crystal; space group; system; functional; d_min(W–N), q = -4 [Å]; W off-site displacement, q = -4 [Å]
Si2CN4; Aea2, No. 41; W substituting for Si (W_Si); HSE06; 1.80; 0.92